Computed values

- tetragonal Hf2VPb in P4/mmm, no. 123: DFT-LDA density of electronic states g(E) within roughly 0.2 eV on either side of the Fermi level 0.875 states/eV per atom, average band velocity magnitude at E_F 2.990 10⁵ m/s
- Rh2Pd3 in R-3m, +1.6% uniaxial strain along [1-100]: GGA-PBEsol density of electronic states g(E) within roughly 0.2 eV on either side of the Fermi level 1.698 states/eV per atom, elastic strain energy 2.597 meV per atom, tension-positive uniaxial stress 3.889 GPa
- orthorhombic Fe14AlPb in Cmmm, no. 65, with the lattice vectors of Fe14AlGe: GAM density of electronic states g(E) within roughly 0.4 eV on either side of the Fermi level 0.692 states/eV per atom, spin polarization near E_F -45.90 %, largest local magnetic moment (spin contribution) 2.598 μ_B
- KAu2PO4 in I-42m: LAK density of electronic states g(E) within roughly 0.2 eV on either side of the Fermi level 0.049 states/eV per atom
- Bi2GaS4I in C2/m: GGA-PBEsol E_f -0.51 eV per atom
- monoclinic Y7In2Se3 in C2/m, no. 12, biaxial ε_∥ = -1.5%, (001) plane: r²SCAN elastic strain energy 3.661 meV per atom, average in-plane stress (σ_xx + σ_yy)/2 (tensile > 0) -1.433 GPa
- tetragonal ZrIr2Au in P4/mmm, no. 123, uniaxial [001] strain of -2%: r²SCAN avg. transverse strain ε_T 0.717 %
- BaZrO3 in I4/mcm: HSE cell parameter a 5.927 angstrom, lattice constant c 8.386 angstrom, crystallographic density D_x 6.235 g/cm3, nearest-neighbor distance averaged over all atoms 2.260 angstrom [observed: BaZrO3 (perovskite type, Pm-3m): density = 6.232 g/cm³ (X-ray cell volume)]
- orthorhombic Ba2TlP2 in Cmc21, no. 36: r²SCAN crystallographic density D_x 5.449 g/cm3, nearest-neighbor distance averaged over all atoms 2.955 angstrom, cell parameter a 4.488 angstrom, length of lattice vector b 17.01 angstrom, lattice constant c 8.639 angstrom, average distance from the Tl site to its 3 nearest neighbors 2.787 angstrom
- rhombohedral HfTaV2O6 in R3, no. 146, at 10 GPa: r²SCAN density of electronic states g(E) within roughly 0.2 eV on either side of the Fermi level 0.323 states/eV per atom, spin polarization near E_F 97.74 %, largest local magnetic moment (spin contribution) 2.341 μ_B
- trigonal SnGeTe3 in P-31m, no. 162, ε_biax = -3% in the (0001) plane, all other strains zero: optB88-vdW density of electronic states g(E) within roughly 0.2 eV on either side of the Fermi level 0.371 states/eV per atom, elastic strain energy 15.39 meV per atom, average in-plane stress (σ_xx + σ_yy)/2 (tensile > 0) -2.672 GPa
- tetragonal BaGaGeF in P4/nmm, no. 129: PET-MAD-S 1.6 (machine-learned potential) (remark: without LO-TO splitting) ω_max(Γ) 263 cm-1
- monoclinic Zr4IrPdP2 in Pm, no. 6: PET-OMat-S (machine-learned potential) E_f -1.04 eV per atom
- monoclinic RhSeSO8 in Cm, no. 8, at 4 GPa: r²SCAN+D3(BJ) largest local magnetic moment (spin contribution) 0.569 μ_B
- bcc Fe, uud state: r²SCAN density of electronic states g(E) within roughly 0.4 eV on either side of the Fermi level 0.955 states/eV per atom, spin polarization near E_F 6.01 %, largest local magnetic moment (spin contribution) 2.670 μ_B [observed: Fe (bcc, Im-3m): ordered moment = 2.2 μB (for Fe, 0 K, neutron diffraction)]
- monoclinic As4Se2S3 in C2/c, no. 15, uniaxial [100] strain of -2.4%: r²SCAN+D3(BJ) cell volume per atom 25.1 Å³ per atom